compound, symmetry, system, method, remark, result
cubic SnHf3, Pm-3m, -, HISS, doubtful, average DOS within approximately ±0.2 eV of the Fermi level 0.503 states/eV per atom
tetragonal ZnRu2V, P4/mmm, -, r2SCAN meta-GGA, -, average DOS within approximately ±0.2 eV of the Fermi level 0.646 states/eV per atom; mean carrier speed at the Fermi energy 3.689 10⁵ m/s
tetragonal Zn2PtBaSi, I4mm, -, HSEsol+SOC, -, average DOS within approximately ±0.2 eV of the Fermi level 0.327 states/eV per atom
tetragonal SnIn, P4/mmm, -, PBEsol+SOC, -, average DOS within approximately ±0.2 eV of the Fermi level 0.552 states/eV per atom
AuCu3Hg4, P4/mmm, -, DFT (PBEsol), -, average DOS within approximately ±0.2 eV of the Fermi level 0.274 states/eV per atom
orthorhombic TaTiCSi, Pmm2, on the lattice of TiVCSi, HSE06 hybrid DFT, -, average DOS within approximately ±0.2 eV of the Fermi level 0.451 states/eV per atom
tetragonal Cu2HfMg, P4/mmm, -, SCAN, -, average DOS within approximately ±0.2 eV of the Fermi level 0.601 states/eV per atom; mean carrier speed at the Fermi energy 4.775 10⁵ m/s
tetragonal VTi2Si2, P4/mbm, +0.5% uniaxial strain along [110], optB86b-vdW, -, average DOS within approximately ±0.2 eV of the Fermi level 0.561 states/eV per atom
cubic palladium monogermanide, P213, at 15 GPa, DFT (PBEsol), -, average DOS within approximately ±0.2 eV of the Fermi level 0.304 states/eV per atom
orthorhombic CuNiRhHf, Pmmm, -, DFT (PBEsol), -, average DOS within approximately ±0.2 eV of the Fermi level 0.293 states/eV per atom; mean carrier speed at the Fermi energy 2.879 10⁵ m/s; G_VRH 85.27 GPa; Hill-averaged Young's modulus 224.0 GPa; νH 0.314; longitudinal wave velocity of the polycrystalline aggregate 5.049 km s⁻¹
tetragonal ZrTi4C4, I4/m, -, DFT-LDA, -, average DOS within approximately ±0.2 eV of the Fermi level 0.320 states/eV per atom
MoSi2-type PdZr2, I4/mmm, +3% shear strain between [110] and [001], HSE06 hybrid DFT, -, average DOS within approximately ±0.2 eV of the Fermi level 0.525 states/eV per atom; mean carrier speed at the Fermi energy 5.595 10⁵ m/s; strain energy Es 3.600 meV per atom; shear stress τ 1.958 GPa
monoclinic silver difluoride, P21/c, +0.5% biaxial strain in the (001) plane, TASK, -, average DOS within approximately ±0.2 eV of the Fermi level 0.408 states/eV per atom
TiTa4, R-3m, -3.6% biaxial strain in the (0001) plane, PBEsol+SOC, -, average DOS within approximately ±0.2 eV of the Fermi level 1.582 states/eV per atom
monoclinic SnTiSe4, C2/m, +1.2% biaxial strain in the (100) plane, DFT-LDA, -, average DOS within approximately ±0.2 eV of the Fermi level 0.421 states/eV per atom; strain energy Es 2.010 meV per atom; average of the two in-plane principal stresses (tension taken as positive) 1.181 GPa
tetragonal GaHfCo2, P4/mmm, -1.5% biaxial strain in the (001) plane, r²SCAN-L, -, average DOS within approximately ±0.2 eV of the Fermi level 0.533 states/eV per atom; mean carrier speed at the Fermi energy 3.521 10⁵ m/s; strain energy Es 4.400 meV per atom; average of the two in-plane principal stresses (tension taken as positive) -3.470 GPa
cubic MgCo3C, Pm-3m, on the lattice of Co3ZnC, LDA (VWN), -, average DOS within approximately ±0.2 eV of the Fermi level 0.850 states/eV per atom; spin polarisation near the Fermi level -27.89 %; max. atomic spin moment ms 0.302 μB
rhombohedral GeSb2Se2Te2, R-3m, -, DFT (PBEsol), -, average DOS within approximately ±0.2 eV of the Fermi level 0.116 states/eV per atom; G_VRH 33.78 GPa; Hill-averaged Young's modulus 84.52 GPa; elastic tensor component C11 97.39 GPa; elastic tensor component C12 21.66 GPa; elastic tensor component C13 46.83 GPa
monoclinic NaK3N4Br2, Cm, on the lattice of K3NaN4Cl2, r²SCAN+SOC, -, average DOS within approximately ±0.2 eV of the Fermi level 0.490 states/eV per atom
rhombohedral AlZn2PdY4, R-3m, -, r²SCAN+D3(BJ), -, average DOS within approximately ±0.2 eV of the Fermi level 0.565 states/eV per atom
tetragonal InRhIrZr, I-4m2, -, HSE06 hybrid DFT, -, average DOS within approximately ±0.2 eV of the Fermi level 0.205 states/eV per atom; mean carrier speed at the Fermi energy 8.982 10⁵ m/s
tetragonal Al4V2Y, I4/mmm, on the lattice of YNb2Al4, DFT (PBEsol), -, average DOS within approximately ±0.2 eV of the Fermi level 0.635 states/eV per atom
W3CuAl2, P2/m, -, HLE17, -, average DOS within approximately ±0.2 eV of the Fermi level 0.533 states/eV per atom
Ni5GaAs, P4/mmm, -, r2SCAN meta-GGA, -, average DOS within approximately ±0.2 eV of the Fermi level 0.213 states/eV per atom
orthorhombic VSnGe2, Pmc21, -, MGGAC, doubtful, average DOS within approximately ±0.2 eV of the Fermi level 0.674 states/eV per atom
orthorhombic Zn2AgNiSr, Cmcm, -, r2SCAN meta-GGA, -, average DOS within approximately ±0.2 eV of the Fermi level 0.510 states/eV per atom
NiAuAl2, R3m, -, r²SCAN+rVV10, -, average DOS within approximately ±0.2 eV of the Fermi level 0.454 states/eV per atom; mean carrier speed at the Fermi energy 5.502 10⁵ m/s
PtPdTe3S, P3m1, -, rVV10, -, average DOS within approximately ±0.2 eV of the Fermi level 0.538 states/eV per atom
cubic tantalum metal, Im-3m, +6.75% shear strain between [110] and [001], HSE06 hybrid DFT, -, average DOS within approximately ±0.2 eV of the Fermi level 1.123 states/eV per atom; mean carrier speed at the Fermi energy 6.744 10⁵ m/s
cubic FeV3, Pm-3n, -2.25% biaxial strain in the (001) plane, DFT (PBEsol), -, average DOS within approximately ±0.2 eV of the Fermi level 0.786 states/eV per atom; strain energy Es 20.08 meV per atom; average of the two in-plane principal stresses (tension taken as positive) -12.26 GPa
tetragonal GaMnSi, I4/mmm, +2% biaxial strain in the (001) plane, SG4, -, average DOS within approximately ±0.2 eV of the Fermi level 0.602 states/eV per atom; strain energy Es 9.125 meV per atom; average of the two in-plane principal stresses (tension taken as positive) 5.631 GPa
tetragonal AgAuMg2, P4/mmm, -, HSE06 hybrid DFT, -, average DOS within approximately ±0.2 eV of the Fermi level 0.251 states/eV per atom; mean carrier speed at the Fermi energy 12.67 10⁵ m/s